Relaxed structures from a DFT study of SiHCl3 adsorbed on Si-terminated TaSi2(10-12) precovered with 7.9 Cl per nm²

They can include metastable forms and reference structures, such as a clean host or a free molecule. Learned potentials proposed many of the starting structures, and made any amorphous part.

A slab (Cl15HSi61Ta27), relaxed in rev-vdW-DF2 with the first 45 atoms held:
104
Lattice="14.3049 0 0 -4.6427 10.6756 0 0 0 27.5" pbc="T T F"
Si 10.787 1.638 6
Si 6.519 2.264 6.038
Si -0.298 5.197 6
Si 9.74 5.822 6.038
Si 2.923 8.755 6
Si -1.344 9.381 6.038
Si 13.721 0.529 6.488
Si 2.636 4.087 6.488
Si 5.857 7.646 6.488
Ta 8.317 0.564 6.88
Si 4.068 1.101 6.86
Ta 11.538 4.123 6.88
Si 7.289 4.66 6.86
Ta 0.454 7.681 6.88
Si 10.509 8.218 6.86
Ta 0.257 3.004 7.31
Ta 3.478 6.563 7.31
Ta 6.698 10.121 7.31
Ta 1.67 0.107 7.74
Ta 4.891 3.665 7.74
Ta 8.112 7.224 7.74
Si 9.069 3.049 7.759
Si -2.015 6.607 7.759
Si 1.205 10.166 7.759
Si 12.182 1.921 8.132
Si 1.098 5.48 8.132
Si 4.319 9.038 8.132
Si 6.761 2.045 8.581
Si 2.493 2.671 8.62
Si 9.981 5.604 8.581
Si 5.714 6.229 8.62
Si -1.103 9.162 8.581
Si 8.935 9.788 8.62
Si 9.695 0.936 9.069
Si -1.389 4.494 9.069
Si 1.831 8.053 9.069
Si 0.042 1.508 9.442
Si 3.263 5.067 9.442
Si 6.483 8.625 9.442
Ta 4.291 0.971 9.461
Ta 7.512 4.53 9.461
Ta 10.733 8.088 9.461
Ta 10.536 3.411 9.891
Ta -0.548 6.97 9.891
Ta 2.672 10.528 9.891
Ta 11.954 0.498 10.332
Si 5.073 3.454 10.341
Ta 0.86 4.073 10.266
Si 8.263 7.002 10.306
Ta 4.072 7.632 10.292
Si -2.823 10.564 10.31
Si 8.146 2.321 10.691
Si 11.402 5.875 10.696
Si 0.255 9.444 10.679
Si 12.791 3.093 11.136
Si 5.899 5.993 11.135
Si 2.701 2.461 11.217
Si 1.735 6.662 11.159
Si 4.93 10.204 11.204
Si 9.099 9.55 11.283
Si 8.911 4.887 11.702
Si 5.621 1.379 11.818
Si -2.223 8.467 11.751
Ta 0.316 1.431 11.942
Ta 3.493 4.974 12.034
Ta 6.692 8.441 12.003
Si 10.317 1.871 12.077
Si -0.684 5.443 12.142
Si 2.351 9.008 12.063
Ta 3.29 0.239 12.386
Ta 9.726 7.302 12.414
Ta 6.555 3.807 12.482
Ta 7.914 0.825 12.809
Si 1.127 3.885 12.847
Ta 11.206 4.348 12.807
Ta 0.028 7.94 12.778
Si 12.34 0.941 12.964
Si 7.369 6.23 13.21
Si 4.367 8.858 13.152
Si 4.129 2.824 13.274
Si -3.696 9.884 13.256
Si 8.851 3.137 13.5
Si -2.289 6.687 13.508
Si 1.757 6.208 13.735
Si 4.912 6.559 13.682
Si 0.913 10.219 13.653
Si -0.993 3.073 13.83
Cl 7.269 9.801 14.158
Cl 2.985 1.534 14.665
Cl 8.776 6.885 14.847
Cl 5.74 3.169 14.88
Cl 4.217 10.469 14.894
Cl 10.11 3.842 15.128
Cl -1.155 7.611 15.104
Cl -3.856 9.852 15.353
Cl 1.013 10.419 15.746
Cl 1.817 5.689 15.776
Cl 5.145 6.632 15.779
Cl -0.659 2.71 15.868
H 7.924 2.092 16.516
Si 7.825 2.062 17.987
Cl 5.911 2.495 18.552
Cl 8.352 0.209 18.665
Cl 9.099 3.467 18.757

A slab (Cl15HSi61Ta27), relaxed in rev-vdW-DF2 with the first 45 atoms held:
104
Lattice="14.3049 0 0 -4.6427 10.6756 0 0 0 27.5" pbc="T T F"
Si 10.787 1.638 6
Si 6.519 2.264 6.038
Si -0.298 5.197 6
Si 9.74 5.822 6.038
Si 2.923 8.755 6
Si -1.344 9.381 6.038
Si 13.721 0.529 6.488
Si 2.636 4.087 6.488
Si 5.857 7.646 6.488
Ta 8.317 0.564 6.88
Si 4.068 1.101 6.86
Ta 11.538 4.123 6.88
Si 7.289 4.66 6.86
Ta 0.454 7.681 6.88
Si 10.509 8.218 6.86
Ta 0.257 3.004 7.31
Ta 3.478 6.563 7.31
Ta 6.698 10.121 7.31
Ta 1.67 0.107 7.74
Ta 4.891 3.665 7.74
Ta 8.112 7.224 7.74
Si 9.069 3.049 7.759
Si -2.015 6.607 7.759
Si 1.205 10.166 7.759
Si 12.182 1.921 8.132
Si 1.098 5.48 8.132
Si 4.319 9.038 8.132
Si 6.761 2.045 8.581
Si 2.493 2.671 8.62
Si 9.981 5.604 8.581
Si 5.714 6.229 8.62
Si -1.103 9.162 8.581
Si 8.935 9.788 8.62
Si 9.695 0.936 9.069
Si -1.389 4.494 9.069
Si 1.831 8.053 9.069
Si 0.042 1.508 9.442
Si 3.263 5.067 9.442
Si 6.483 8.625 9.442
Ta 4.291 0.971 9.461
Ta 7.512 4.53 9.461
Ta 10.733 8.088 9.461
Ta 10.536 3.411 9.891
Ta -0.548 6.97 9.891
Ta 2.672 10.528 9.891
Ta 11.951 0.525 10.278
Si 5.048 3.455 10.322
Ta 0.849 4.077 10.273
Si 8.251 6.969 10.331
Ta 4.086 7.624 10.295
Si -2.804 10.588 10.317
Si 8.185 2.32 10.694
Si 11.426 5.85 10.671
Si 0.325 9.446 10.696
Si 12.764 3.062 11.121
Si 5.997 6.016 11.142
Si 1.694 6.631 11.148
Si 4.951 10.162 11.123
Si 2.667 2.46 11.215
Si 9.115 9.599 11.229
Si -2.148 8.475 11.696
Si 5.639 1.361 11.764
Si 8.862 4.906 11.78
Ta 0.259 1.418 11.972
Ta 3.511 4.97 12.033
Ta 6.726 8.456 12.065
Si 2.488 9.012 12.141
Si -0.743 5.483 12.211
Si 10.361 1.926 12.27
Ta 9.815 7.38 12.296
Ta 3.268 0.264 12.423
Ta 6.5 3.749 12.428
Ta 7.956 0.806 12.759
Ta 11.173 4.453 12.842
Ta 0.079 7.97 12.813
Si 12.185 0.409 12.885
Si 1.08 3.943 12.873
Si 4.273 7.482 12.913
Si 4.089 2.768 13.258
Si -3.722 9.84 13.253
Si 0.978 10.266 13.52
Si -2.401 6.829 13.642
Si 13.065 2.796 13.704
Si 8.775 3.155 13.694
Si 5.895 5.889 13.667
Si 1.929 6.373 13.742
Si 5.285 10.021 13.731
Cl 8.133 7.668 14.058
Cl 2.835 1.503 14.658
Cl 5.561 3.042 14.87
Cl 6.93 0.253 15.118
Cl -1.111 7.793 15.104
Cl 11.327 5.16 15.275
Cl -4.019 9.865 15.338
Cl -0.921 2.425 15.737
Cl 5.736 6.231 15.729
Cl 8.778 3.302 15.779
Cl 2.154 5.803 15.763
Cl 5.597 9.82 15.795
H 1.517 8.48 16.77
Cl -0.448 10.431 17.591
Si 1.064 9.112 18.023
Cl 2.617 10.122 18.88
Cl 0.364 7.675 19.29

A slab (Cl15HSi61Ta27), relaxed in rev-vdW-DF2 with the first 45 atoms held:
104
Lattice="14.3049 0 0 -4.6427 10.6756 0 0 0 27.5" pbc="T T F"
Si 10.787 1.638 6
Si 6.519 2.264 6.038
Si -0.298 5.197 6
Si 9.74 5.822 6.038
Si 2.923 8.755 6
Si -1.344 9.381 6.038
Si 13.721 0.529 6.488
Si 2.636 4.087 6.488
Si 5.857 7.646 6.488
Ta 8.317 0.564 6.88
Si 4.068 1.101 6.86
Ta 11.538 4.123 6.88
Si 7.289 4.66 6.86
Ta 0.454 7.681 6.88
Si 10.509 8.218 6.86
Ta 0.257 3.004 7.31
Ta 3.478 6.563 7.31
Ta 6.698 10.121 7.31
Ta 1.67 0.107 7.74
Ta 4.891 3.665 7.74
Ta 8.112 7.224 7.74
Si 9.069 3.049 7.759
Si -2.015 6.607 7.759
Si 1.205 10.166 7.759
Si 12.182 1.921 8.132
Si 1.098 5.48 8.132
Si 4.319 9.038 8.132
Si 6.761 2.045 8.581
Si 2.493 2.671 8.62
Si 9.981 5.604 8.581
Si 5.714 6.229 8.62
Si -1.103 9.162 8.581
Si 8.935 9.788 8.62
Si 9.695 0.936 9.069
Si -1.389 4.494 9.069
Si 1.831 8.053 9.069
Si 0.042 1.508 9.442
Si 3.263 5.067 9.442
Si 6.483 8.625 9.442
Ta 4.291 0.971 9.461
Ta 7.512 4.53 9.461
Ta 10.733 8.088 9.461
Ta 10.536 3.411 9.891
Ta -0.548 6.97 9.891
Ta 2.672 10.528 9.891
Ta 11.941 0.51 10.297
Si 5.046 3.433 10.314
Ta 0.867 4.063 10.336
Si 8.306 7.022 10.33
Ta 4.083 7.636 10.265
Si -2.827 10.565 10.323
Si 8.135 2.336 10.686
Si 11.362 5.868 10.693
Si 0.319 9.433 10.684
Si 1.711 6.661 11.124
Si 9.164 9.577 11.13
Si 2.667 2.44 11.239
Si 12.796 3.104 11.211
Si 5.894 5.996 11.184
Si 4.961 10.237 11.155
Si 5.66 1.354 11.732
Si 8.857 4.912 11.728
Si -2.173 8.506 11.709
Ta 3.519 4.996 11.95
Ta 6.709 8.553 12.019
Ta 0.248 1.333 12.057
Si 10.239 1.897 12.107
Si -0.781 5.416 12.065
Si 2.574 8.995 12.125
Ta 3.325 0.226 12.386
Ta 6.544 3.79 12.393
Ta 9.739 7.369 12.504
Ta 7.904 0.818 12.769
Si 4.368 7.422 12.845
Ta 0.131 7.919 12.805
Ta 11.058 4.494 12.88
Si 1.239 4.537 12.959
Si 4.217 2.817 13.11
Si 7.319 6.332 13.092
Si 12.276 1.862 13.192
Si -2.172 6.769 13.442
Si -3.603 9.802 13.441
Si 0.988 10.219 13.467
Si 8.245 10.021 13.572
Si 8.803 3.077 13.692
Si 4.953 9.72 13.726
Si 2.243 6.639 13.829
Cl 0.78 2.776 14.187
Cl 3.563 1.542 14.729
Cl 6.441 5.178 14.713
Cl 9.724 6.019 14.749
Cl 12.059 3.294 14.931
Cl 6.728 0.452 15.1
Cl -0.947 7.371 15.118
Cl -3.09 9.805 15.508
Cl 8.007 10.355 15.65
Cl 8.857 2.996 15.805
Cl 4.888 9.124 15.753
Cl 2.567 6.178 15.855
Cl 4.894 3.464 17.435
Cl 4.431 0.203 17.996
H 6.994 1.559 18.039
Si 5.6 1.825 18.444
Cl 5.513 2.186 20.451

A slab (Cl15HSi61Ta27), relaxed in rev-vdW-DF2 with the first 45 atoms held:
104
Lattice="14.3049 0 0 -4.6427 10.6756 0 0 0 27.5" pbc="T T F"
Si 10.787 1.638 6
Si 6.519 2.264 6.038
Si -0.298 5.197 6
Si 9.74 5.822 6.038
Si 2.923 8.755 6
Si -1.344 9.381 6.038
Si 13.721 0.529 6.488
Si 2.636 4.087 6.488
Si 5.857 7.646 6.488
Ta 8.317 0.564 6.88
Si 4.068 1.101 6.86
Ta 11.538 4.123 6.88
Si 7.289 4.66 6.86
Ta 0.454 7.681 6.88
Si 10.509 8.218 6.86
Ta 0.257 3.004 7.31
Ta 3.478 6.563 7.31
Ta 6.698 10.121 7.31
Ta 1.67 0.107 7.74
Ta 4.891 3.665 7.74
Ta 8.112 7.224 7.74
Si 9.069 3.049 7.759
Si -2.015 6.607 7.759
Si 1.205 10.166 7.759
Si 12.182 1.921 8.132
Si 1.098 5.48 8.132
Si 4.319 9.038 8.132
Si 6.761 2.045 8.581
Si 2.493 2.671 8.62
Si 9.981 5.604 8.581
Si 5.714 6.229 8.62
Si -1.103 9.162 8.581
Si 8.935 9.788 8.62
Si 9.695 0.936 9.069
Si -1.389 4.494 9.069
Si 1.831 8.053 9.069
Si 0.042 1.508 9.442
Si 3.263 5.067 9.442
Si 6.483 8.625 9.442
Ta 4.291 0.971 9.461
Ta 7.512 4.53 9.461
Ta 10.733 8.088 9.461
Ta 10.536 3.411 9.891
Ta -0.548 6.97 9.891
Ta 2.672 10.528 9.891
Ta 11.935 0.516 10.272
Si 5.05 3.438 10.312
Ta 0.866 4.083 10.347
Si 8.263 7.012 10.303
Ta 4.093 7.632 10.337
Si -2.795 10.565 10.333
Si 8.181 2.305 10.706
Si 11.36 5.892 10.68
Si 0.294 9.442 10.682
Si 2.707 2.396 11.095
Si 12.805 3.107 11.151
Si 1.725 6.691 11.216
Si 9.134 9.564 11.193
Si 4.913 10.219 11.153
Si 5.884 5.993 11.272
Si 5.719 1.33 11.738
Si 8.889 4.927 11.71
Si -2.256 8.5 11.803
Ta 6.759 8.545 11.93
Ta 0.249 1.398 12.001
Ta 3.471 4.9 11.99
Si -0.845 5.466 12.079
Si 10.414 1.901 12.187
Si 2.439 9.062 12.176
Ta 3.365 0.218 12.44
Ta 6.512 3.756 12.412
Ta 9.733 7.362 12.383
Si 12.226 0.347 12.85
Ta 11.136 4.411 12.782
Ta 0.033 8 12.792
Ta 8.026 0.848 12.926
Si 4.473 8.042 12.957
Si 4.108 2.662 13.212
Si 1.561 3.273 13.207
Si 1.166 5.537 13.274
Si 7.392 6.327 13.251
Si -3.745 9.945 13.262
Si 8.802 3.235 13.488
Si 12.866 2.686 13.724
Si -2.288 6.696 13.661
Si 0.99 10.312 13.713
Si 5.525 10.114 13.817
Cl 4.083 6.231 14.163
Cl 9.398 8.649 14.647
Cl 5.552 3.273 14.818
Cl -2.202 10.338 14.836
Cl 1.048 7.02 14.95
Cl 9.941 4.101 15.097
Cl 8.14 1.187 15.353
Cl 7.234 6.261 15.351
Cl 13.085 2.211 15.77
Cl -2.188 6.911 15.753
Cl 5.965 9.662 15.811
Cl 0.869 10.232 15.809
Cl 2.401 2.735 16.605
Cl 3.614 5.667 17.645
Cl 0.348 5.012 17.916
Si 2.223 4.217 18.018
H 2.458 3.631 19.351

A slab (Cl12Si60Ta27), relaxed in rev-vdW-DF2 with the first 45 atoms held:
99
Lattice="14.3049 0 0 -4.6427 10.6756 0 0 0 27.5" pbc="T T F"
Si 10.787 1.638 6
Si 6.519 2.264 6.038
Si -0.298 5.197 6
Si 9.74 5.822 6.038
Si 2.923 8.755 6
Si -1.344 9.381 6.038
Si 13.721 0.529 6.488
Si 2.636 4.087 6.488
Si 5.857 7.646 6.488
Ta 8.317 0.564 6.88
Si 4.068 1.101 6.86
Ta 11.538 4.123 6.88
Si 7.289 4.66 6.86
Ta 0.454 7.681 6.88
Si 10.509 8.218 6.86
Ta 0.257 3.004 7.31
Ta 3.478 6.563 7.31
Ta 6.698 10.121 7.31
Ta 1.67 0.107 7.74
Ta 4.891 3.665 7.74
Ta 8.112 7.224 7.74
Si 9.069 3.049 7.759
Si -2.015 6.607 7.759
Si 1.205 10.166 7.759
Si 12.182 1.921 8.132
Si 1.098 5.48 8.132
Si 4.319 9.038 8.132
Si 6.761 2.045 8.581
Si 2.493 2.671 8.62
Si 9.981 5.604 8.581
Si 5.714 6.229 8.62
Si -1.103 9.162 8.581
Si 8.935 9.788 8.62
Si 9.695 0.936 9.069
Si -1.389 4.494 9.069
Si 1.831 8.053 9.069
Si 0.042 1.508 9.442
Si 3.263 5.067 9.442
Si 6.483 8.625 9.442
Ta 4.291 0.971 9.461
Ta 7.512 4.53 9.461
Ta 10.733 8.088 9.461
Ta 10.536 3.411 9.891
Ta -0.548 6.97 9.891
Ta 2.672 10.528 9.891
Ta 11.954 0.498 10.332
Si 5.073 3.455 10.341
Ta 0.86 4.072 10.266
Si 8.263 7.003 10.306
Ta 4.073 7.633 10.293
Si -2.823 10.564 10.309
Si 8.146 2.321 10.69
Si 11.403 5.874 10.696
Si 0.255 9.444 10.679
Si 12.79 3.094 11.136
Si 5.898 5.992 11.135
Si 2.703 2.462 11.22
Si 1.736 6.662 11.158
Si 4.93 10.204 11.205
Si 9.098 9.55 11.283
Si 8.912 4.888 11.7
Si 5.62 1.378 11.818
Si -2.224 8.468 11.75
Ta 0.316 1.432 11.942
Ta 3.493 4.975 12.036
Ta 6.69 8.441 12.004
Si 10.316 1.871 12.075
Si -0.683 5.442 12.141
Si 2.351 9.008 12.065
Ta 3.289 0.239 12.386
Ta 9.726 7.303 12.414
Ta 6.558 3.805 12.48
Ta 7.913 0.828 12.81
Si 1.129 3.885 12.847
Ta 11.207 4.348 12.809
Ta 0.028 7.939 12.777
Si 12.341 0.945 12.965
Si 7.368 6.229 13.208
Si 4.367 8.872 13.159
Si 4.136 2.826 13.276
Si -3.696 9.885 13.255
Si 8.853 3.14 13.495
Si -2.29 6.687 13.507
Si 1.757 6.209 13.734
Si 4.911 6.569 13.676
Si 0.911 10.216 13.652
Si -0.99 3.075 13.831
Cl 7.268 9.802 14.158
Cl 2.99 1.537 14.665
Cl 8.778 6.889 14.843
Cl 5.764 3.152 14.884
Cl 4.215 10.495 14.903
Cl 10.097 3.833 15.135
Cl -1.155 7.611 15.103
Cl -3.855 9.855 15.353
Cl 1.016 10.416 15.74
Cl 1.815 5.692 15.776
Cl 5.142 6.639 15.774
Cl -0.648 2.715 15.869
